Relaxed structures from a DFT study of perovskite SrZrO3 with 2 Bi for Sr and 1 Sr vacancy in 8 formula units; lowest arrangement found, stress-free

They can include metastable forms, forms that only their symmetry keeps from distorting, and reference structures, such as a clean host or a free molecule. Many lattices were held, and may come from another functional. Learned potentials proposed many of the starting structures, and made any amorphous part.

A crystal, started in the perovskite structure (Bi2Sr5Zr8O24), loosely relaxed in PBEsol with the lattice free:
{"group": "Pm", "cell": {"a": 8.135, "b": 8.278, "c": 8.2, "beta": 90.15}, "sites": [["Bi", "1a", 0.9852, 0, 0.4306], ["Bi", "1b", 0.522, 0.5, 0.9367], ["O", "1a", 0.2219, 0, 0.2985], ["O", "1a", 0.2867, 0, 0.7196], ["O", "1a", 0.7346, 0, 0.7909], ["O", "1a", 0.7782, 0, 0.2595], ["O", "1b", 0.2196, 0.5, 0.231], ["O", "1b", 0.2892, 0.5, 0.7796], ["O", "1b", 0.7061, 0.5, 0.7396], ["O", "1b", 0.7415, 0.5, 0.3021], ["O", "2c", 0.0033, 0.2982, 0.7217], ["O", "2c", 0.2221, 0.2345, 0.9986], ["O", "2c", 0.2921, 0.2847, 0.4999], ["O", "2c", 0.4982, 0.2066, 0.2234], ["O", "2c", 0.5039, 0.2553, 0.8054], ["O", "2c", 0.7078, 0.2285, 0.5091], ["O", "2c", 0.7777, 0.3037, 0.0056], ["O", "2c", 0.9963, 0.2453, 0.3089], ["Sr", "1a", 0.4809, 0, 0.982], ["Sr", "1a", 0.496, 0, 0.4767], ["Sr", "1b", 0.0168, 0.5, 0.4868], ["Sr", "1b", 0.02, 0.5, 0.9721], ["Sr", "1b", 0.5088, 0.5, 0.5094], ["Zr", "2c", 0.2491, 0.2525, 0.24], ["Zr", "2c", 0.2492, 0.2436, 0.7434], ["Zr", "2c", 0.7447, 0.2577, 0.2438], ["Zr", "2c", 0.7601, 0.2389, 0.7508]]}

A crystal, started in the perovskite structure (Bi2Sr5Zr8O24), loosely relaxed in PBEsol with the lattice free:
{"group": "Pm", "cell": {"a": 8.147, "b": 8.285, "c": 8.182, "beta": 90.04}, "sites": [["Bi", "1a", 0.9388, 0, 0.4998], ["Bi", "1b", 0.4549, 0.5, 0.9992], ["O", "1a", 0.2349, 0, 0.2738], ["O", "1a", 0.2493, 0, 0.7185], ["O", "1a", 0.7674, 0, 0.714], ["O", "1a", 0.7776, 0, 0.2803], ["O", "1b", 0.2848, 0.5, 0.792], ["O", "1b", 0.2942, 0.5, 0.2116], ["O", "1b", 0.7144, 0.5, 0.2842], ["O", "1b", 0.7289, 0.5, 0.7196], ["O", "2c", 0.0008, 0.301, 0.2215], ["O", "2c", 0.0022, 0.2915, 0.7759], ["O", "2c", 0.2271, 0.3027, 0.4993], ["O", "2c", 0.3065, 0.249, 0.9998], ["O", "2c", 0.5011, 0.2185, 0.288], ["O", "2c", 0.5019, 0.2388, 0.7004], ["O", "2c", 0.7042, 0.2413, 0.0002], ["O", "2c", 0.8053, 0.2381, 0.4991], ["Sr", "1a", 0.4944, 0, 0.0261], ["Sr", "1a", 0.4997, 0, 0.5043], ["Sr", "1b", 0.0216, 0.5, 0.9951], ["Sr", "1b", 0.4822, 0.5, 0.5048], ["Sr", "1b", 0.9825, 0.5, 0.5018], ["Zr", "2c", 0.2418, 0.2448, 0.2555], ["Zr", "2c", 0.245, 0.2429, 0.7462], ["Zr", "2c", 0.7473, 0.2547, 0.7557], ["Zr", "2c", 0.7484, 0.2565, 0.2458]]}

A crystal, started in the perovskite structure (2 Bi, 24 O, 5 Sr and 8 Zr atoms), loosely relaxed in PBEsol with the lattice free:
39
Lattice="8.1123 0.0074 0.0639 0.0074 8.2048 0.0001 0.0639 0.0001 8.1866" pbc="T T T"
O 1.884 1.644 0.046
O 6.219 2.364 0.081
O 6.548 6.097 0.065
O 1.728 6.596 0.055
Sr 4.233 4.07 0.195
O 4.128 6.417 1.721
O 6.592 0.016 1.811
O 4.103 1.668 1.895
Zr 1.978 2.087 2.008
O 2.427 4.083 1.955
Zr 6.177 2.095 2.082
Zr 2.048 6.127 2.086
Zr 6.143 6.124 2.148
O 5.769 4.117 2.363
O 1.934 0.003 2.503
O 0.044 2.262 2.599
O 0.06 5.964 2.561
Bi 3.819 0.254 3.918
Sr 7.997 0.029 4.067
O 2.533 2.132 4.129
O 2.449 5.958 4.145
O 5.726 1.682 4.168
Sr 0.215 4.117 4.238
O 5.835 6.58 4.163
Sr 4.101 4.044 4.261
O 6.299 4.145 5.711
O 0.081 1.845 5.752
O 2.584 0.02 5.901
O 0.092 6.536 5.904
O 1.928 4.116 6.133
Zr 6.113 6.132 6.139
Zr 2.065 2.079 6.246
Zr 6.164 2.114 6.237
Zr 2.133 6.151 6.183
O 4.133 2.402 6.496
O 6.05 0.032 6.612
O 4.158 5.887 6.669
Bi 7.912 7.89 8.068
Sr 4.02 0.009 8.162

A crystal, started in the perovskite structure (2 Bi, 24 O, 5 Sr and 8 Zr atoms), loosely relaxed in PBEsol with the lattice free:
39
Lattice="8.1104 0.0054 0.0591 0.0054 8.2093 -0.0059 0.059 -0.0059 8.1829" pbc="T T T"
O 2.169 5.851 0.049
O 5.763 6.624 0.036
O 5.761 1.608 0.081
O 2.119 2.202 0.086
Sr 0.162 4.098 0.178
O 8.05 6.437 1.756
O 8.023 1.673 1.909
O 6.337 4.106 1.869
O 2.357 8.187 1.905
Zr 5.948 2.131 2.04
Zr 5.99 6.134 2.032
Zr 1.995 6.176 2.048
Zr 1.973 2.049 2.104
O 1.556 4.088 2.422
O 5.874 8.206 2.52
O 3.986 2.244 2.619
O 4 5.99 2.587
Sr 3.881 0.04 4.041
Bi 7.711 0.211 3.954
O 6.477 5.923 4.13
O 1.464 6.271 4.144
O 1.586 1.604 4.171
O 6.451 2.128 4.166
Sr 4.11 4.156 4.238
Bi 0.14 4.428 4.3
O 2.099 4.068 5.688
O 4.015 6.441 5.798
O 4.005 1.701 5.933
O 6.473 8.193 5.888
Zr 1.957 2.04 6.192
O 5.743 4.106 6.162
Zr 6.022 6.137 6.239
Zr 2.02 6.153 6.247
Zr 6.026 2.12 6.253
O 8.069 5.708 6.505
O 1.792 8.156 6.525
O 8.053 2.326 6.658
Sr 3.889 0.057 8.072
Sr 7.943 0.044 8.19

A crystal, started in the perovskite structure (Bi2Sr5Zr8O24), relaxed in PBEsol with the lattice free:
{"group": "Pm", "cell": {"a": 8.155, "b": 8.152, "c": 8.203, "beta": 90.31}, "sites": [["Bi", "1a", 0.436, 0, 0.9996], ["Bi", "1b", 0.548, 0.5, 0.4824], ["O", "1a", 0.223, 0, 0.6955], ["O", "1a", 0.282, 0, 0.2981], ["O", "1a", 0.7211, 0, 0.2738], ["O", "1a", 0.7836, 0, 0.7241], ["O", "1b", 0.2068, 0.5, 0.2068], ["O", "1b", 0.2718, 0.5, 0.8096], ["O", "1b", 0.6792, 0.5, 0.7314], ["O", "1b", 0.7641, 0.5, 0.2991], ["O", "2c", 0.2385, 0.1951, 0.0041], ["O", "2c", 0.2851, 0.296, 0.5062], ["O", "2c", 0.4958, 0.1903, 0.7954], ["O", "2c", 0.4984, 0.2876, 0.2254], ["O", "2c", 0.6952, 0.2535, 0.5071], ["O", "2c", 0.7718, 0.298, 0.0035], ["O", "2c", 0.9954, 0.2972, 0.7248], ["O", "2c", 0.9975, 0.2375, 0.3076], ["Sr", "1a", 0.5017, 0, 0.5177], ["Sr", "1a", 0.9931, 0, 0.4981], ["Sr", "1b", 0.0045, 0.5, 0.9814], ["Sr", "1b", 0.0135, 0.5, 0.4861], ["Sr", "1b", 0.5081, 0.5, 0.0017], ["Zr", "2c", 0.2441, 0.2505, 0.7482], ["Zr", "2c", 0.2479, 0.251, 0.2557], ["Zr", "2c", 0.749, 0.2442, 0.7578], ["Zr", "2c", 0.7521, 0.2445, 0.2454]]}

A crystal, started in the perovskite structure (Bi2Sr5Zr8O24), relaxed in r2SCAN+rVV10 with the lattice free:
{"group": "Pm", "cell": {"a": 8.175, "b": 8.172, "c": 8.223, "beta": 90.2}, "sites": [["Bi", "1a", 0.4359, 0, 0.9968], ["Bi", "1b", 0.551, 0.5, 0.4872], ["O", "1a", 0.223, 0, 0.6967], ["O", "1a", 0.2769, 0, 0.3007], ["O", "1a", 0.7271, 0, 0.2791], ["O", "1a", 0.7847, 0, 0.724], ["O", "1b", 0.2131, 0.5, 0.2049], ["O", "1b", 0.2723, 0.5, 0.8092], ["O", "1b", 0.6794, 0.5, 0.7323], ["O", "1b", 0.7592, 0.5, 0.298], ["O", "2c", 0.2383, 0.1933, 0.0034], ["O", "2c", 0.2828, 0.294, 0.506], ["O", "2c", 0.4956, 0.1901, 0.7945], ["O", "2c", 0.4984, 0.2805, 0.2236], ["O", "2c", 0.6958, 0.256, 0.5078], ["O", "2c", 0.7719, 0.297, 0.0035], ["O", "2c", 0.995, 0.2979, 0.7248], ["O", "2c", 0.9973, 0.2412, 0.305], ["Sr", "1a", 0.5006, 0, 0.5165], ["Sr", "1a", 0.9949, 0, 0.4951], ["Sr", "1b", 0.005, 0.5, 0.9842], ["Sr", "1b", 0.0127, 0.5, 0.4863], ["Sr", "1b", 0.5067, 0.5, 0.0041], ["Zr", "2c", 0.2431, 0.2504, 0.748], ["Zr", "2c", 0.2482, 0.2504, 0.2554], ["Zr", "2c", 0.7497, 0.2434, 0.7588], ["Zr", "2c", 0.7517, 0.2439, 0.2452]]}

A crystal, started in the perovskite structure (Bi2Sr5Zr8O24), relaxed in LDA with the lattice free:
{"group": "Pm", "cell": {"a": 8.086, "b": 8.083, "c": 8.135, "beta": 90.35}, "sites": [["Bi", "1a", 0.44, 0, 0.0019], ["Bi", "1b", 0.5437, 0.5, 0.48], ["O", "1a", 0.2224, 0, 0.6919], ["O", "1a", 0.2845, 0, 0.2988], ["O", "1a", 0.7177, 0, 0.2726], ["O", "1a", 0.7834, 0, 0.7244], ["O", "1b", 0.2041, 0.5, 0.2068], ["O", "1b", 0.2719, 0.5, 0.8105], ["O", "1b", 0.6762, 0.5, 0.7307], ["O", "1b", 0.7668, 0.5, 0.3], ["O", "2c", 0.2393, 0.1939, 0.0041], ["O", "2c", 0.2881, 0.2986, 0.5062], ["O", "2c", 0.4958, 0.1886, 0.7965], ["O", "2c", 0.4984, 0.291, 0.2251], ["O", "2c", 0.694, 0.2522, 0.5065], ["O", "2c", 0.7718, 0.3003, 0.0032], ["O", "2c", 0.9955, 0.2982, 0.7237], ["O", "2c", 0.9979, 0.2361, 0.3104], ["Sr", "1a", 0.5022, 0, 0.5186], ["Sr", "1a", 0.9902, 0, 0.4998], ["Sr", "1b", 0.0046, 0.5, 0.9802], ["Sr", "1b", 0.0147, 0.5, 0.4856], ["Sr", "1b", 0.5089, 0.5, 0.0007], ["Zr", "2c", 0.2443, 0.2499, 0.7484], ["Zr", "2c", 0.2474, 0.2507, 0.2555], ["Zr", "2c", 0.7485, 0.2452, 0.7572], ["Zr", "2c", 0.7524, 0.2452, 0.2457]]}
